formula	symmetry	system	method	remark	result
W(110) surface with a 1/2 ML (2×1) oxygen overlayer in threefold sites	-	C atom (in C3H9Si; bonded to 3 H and Si; one of 3 alike) of reacted SiMe3Cl (split into C3H9Si (on O) and Cl (on W)), adsorbate coverage of 0.88 per nm²	r2SCAN+rVV10	other products may be lower	bond distance R(C–H) 1.09 Å; bond distance R(C–Si) 1.86 Å; vertical offset Δz from the highest non-H atom of the pre-adsorption surface 2.4 Å
TiSi2	Cmcm	C migration by the interstitial mechanism, at the highest saddle for diffusion within the (010) plane, C next to 3 Si and 1 Ti	r2SCAN	-	lower vibrational energy ħω of C perpendicular to the migration path (host atoms fixed) 74 meV; higher vibrational energy ħω of C perpendicular to the migration path (host atoms fixed) 96 meV